DFT results

α-cristobalite SiO2(101) with 4.9 single silanols per nm², C atom (in CH2In; bonded to 2 H and In) of the adsorbed product of the step O-InMe2* → O-In(CH2)* + CH4 (earlier: InMe3 binds at O-H and loses Me as CH4), coverage 0.61 per nm²
functional: PBEsol ΔSCF on r2SCAN+rVV10 geometries
remark: not checked against measurements; the product may have lower forms
C 1s core-electron binding energy shift (ΔCEBE) from C attached to 3 H and one In in gaseous Me3In: -0.86 eV

reaction Ru(CH3)Cp(CO)2* → Ru(CH2)Cp(CO)2* + H* on Ru(0001) precovered with 10.1 H per nm², periodic surface cell of 1.59 square nanometres
functional: r2SCAN+rVV10//rev-vdW-DF2
remark: the same calculation in rev-vdW-DF2 missed its lab check on clean surfaces' barriers; the search may have missed a lower arrangement of the layer
activation energy (Ea) relative to the adsorbed reactant state: 0.48 eV
ETS − E(gas-phase reactant): -2.49 eV
ΔETS relative to the clean surface (gas-phase reference for both): 0.59 eV

Al_Ga near the a-Al2O3/a-InGaZnO4 interface, 5-coordinated site (all O) in amorphous InGaZnO4, 0.3 Å away from interface 2
functional: TASK
remark: one site in one model; shallow levels aren't counted
equilibrium charge state for EF = E_VBM of a-InGaZnO4: 2 e
equilibrium charge state at EF = EC in a-InGaZnO4: 0.00 e

Sb diffusion in bulk fcc Ir
functional: RPBE
remark: the same calculation in r2SCAN missed its lab check
energy barrier for migration of the pair formed by Sb on an Ir site and an Ir vacancy: 2.53 eV